r2SCAN predicts that the Cl-doped Σ7(111) twist grain boundary in fcc Cu (1.16 nm² per solute atom) (remark: not checked against measurements) has a surface segregation energy from a substitutional site in bulk Cu, solute at its most stable site on either fracture surface (negative if bound) of -3.82 eV.